First-principles data

alpha-quartz GeO2 (P3121), F on O's site next to Y on Ge's site, charge +1, spin 1/2, about C1 symmetry by PBEsol on HSE06 geometries => net spin on all the F atoms 0.00 electrons, net spin on all the Ge atoms -0.01 electrons, net spin on all the O atoms 1.02 electrons, net spin on all the Y atoms -0.01 electrons
hafnon (HfO4Si), nearest-neighbor V_O–F_O pair, net charge -2, electron spin 1/2, roughly Cs local symmetry by PBEsol on HSE06 geometries => net spin on all the F atoms 0.00 electrons, net spin on all the Hf atoms 0.46 electrons, net spin on all the O atoms 0.29 electrons, net spin on all the Si atoms 0.24 electrons
GaN, nearest-neighbor Mn_Ga–F_N pair, net charge +1, electron spin 5/2, roughly Cs local symmetry by hybrid DFT (HSE06) => net spin on all the F atoms 0.06 electrons, net spin on all the Ga atoms 0.09 electrons, net spin on all the Mn atoms 4.59 electrons, net spin on all the N atoms 0.26 electrons
baddeleyite (O2Zr), nearest-neighbor Ge_Zr–F_O pair, charge state 0, total spin 1/2, O site with CN = 3 (avg. O–Zr 2.09 Å), point group ≈ C1 by r2SCAN on HSE06 geometries (remark: this charge is never the stable one) => net spin on all the F atoms 0.04 electrons, net spin on all the Ge atoms 0.47 electrons, net spin on all the O atoms 0.44 electrons, net spin on all the Zr atoms 0.05 electrons
cubic In2O3, nearest-neighbor F_i–Zn_In pair, charge state -1, total spin 1/2, In site with CN = 6 (avg. In–O 2.18 Å), point group ≈ C1 by PBEsol on HSE06 geometries => net spin on all the F atoms 0.07 electrons, net spin on all the In atoms -0.01 electrons, net spin on all the O atoms 0.92 electrons, net spin on all the Zn atoms 0.02 electrons